Task: estimate the r2SCAN ΔSCF on r2SCAN+rVV10 geometries result for a surface O atom (bonded to 3 Zn, and to Hf of the adsorbate; 0.2 Å below the adsorbate-free surface's top heavy atom; one of 2 alike) beside intact adsorbed HfCl4 on bare (10-10) facet of hexagonal wurtzite ZnO (surface coverage 0.75 nm⁻²) (remark: its lab check passed, but had no case like this).
Answer: O 1s BE (vs. E<sub>vac</sub> of the adsorbate-free surface, one-point calibration to experiment) 535.83 eV, O 1s BE shift from the substrate signal 0.37 eV, initial-state contribution to the O 1s core-level shift relative to the substrate peak 0.28 eV and O 1s XPS shift due to final-state effects, measured from the substrate's own peak 0.09 eV

Q: What does HSE06 ΔSCF on r2SCAN+rVV10 geometries give for an O atom (in C5O5W; bonded to C; 2.8 Å above the adsorbate-free surface's top heavy atom; one of 4 alike) of the adsorbed product of the step W(CO)6 → W(CO)5* + CO on hydroxylated α-Al<sub>2</sub>O<sub>3</sub>(0001) (15.3 bridging OH/nm²) (surface coverage 0.73 nm⁻²) (remark: its lab check passed, but had no case like this; the product may have lower forms)?
A: The O 1s BE (vs. E<sub>vac</sub> of the adsorbate-free surface, one-point calibration to experiment) is 537.62 eV and the O 1s BE shift from the substrate signal is 3.47 eV.

Q: What does HSE06 ΔSCF on r2SCAN+rVV10 geometries give for a surface O atom (bonded to Si, and to Ge of the adsorbate; 0.1 Å above the adsorbate-free surface's top heavy atom) beside the adsorbed product of the step O-Ge(OEt)3* + Sb(SiMe3)3 → O-Ge(OEt)2(Sb(SiMe3)2)* + SiMe3(OEt) (earlier: Ge(OEt)4 binds at O-H and loses OEt as EtOH) on low-cristobalite SiO<sub>2</sub> (101) facet terminated by single silanols at 4.9/nm² (surface coverage 0.61 nm⁻²) (remark: its lab check passed, but had no case like this; the product may have lower forms; less sure, as electrons probably drifted into a level that the hole pulls down)?
A: The O 1s BE (vs. E<sub>vac</sub> of the adsorbate-free surface, one-point calibration to experiment) is 537.20 eV and the O 1s BE shift from the substrate signal is -0.75 eV.

Task: estimate the PBEsol ΔSCF on r2SCAN+rVV10 geometries result for a surface O atom (bonded to 2 Hf, and to Zn of the adsorbate; 0.6 Å below the adsorbate-free surface's top heavy atom) beside the adsorbed product of the step O-H* + O-ZnEt* → (O)2Zn* + C2H6 (earlier: ZnEt2 binds at O-H and loses Et as C2H6) on hydroxylated (-111) face of monoclinic-phase HfO<sub>2</sub> bearing 2.3 terminal and 2.3 bridging OH groups per square nanometer (surface coverage 0.76 nm⁻²) (remark: its lab check passed, but had no case like this; the product may have lower forms).
Answer: O 1s BE (vs. E<sub>vac</sub> of the adsorbate-free surface, one-point calibration to experiment) 535.82 eV and O 1s BE shift from the substrate signal 0.47 eV